DFT results

Crystal	Symmetry	System	Functional	Remark	κL (300 K, massless defect, IFC perturbation only) [W/(m K)]
4H-SiC	P63mc	interstitial Co, 4H polytype, charge +1, 2 unpaired electrons, no free-carrier scattering, 1e20 defects/cm³, averaged over directions	HSE06 (partly with r2SCAN force constants) + T-matrix and Boltzmann transport	the same calculation in r2SCAN missed its lab check on dopants that give free carriers; the defect's scattering is probably a little low; leaves out scattering by the defect's spin or reorientation	375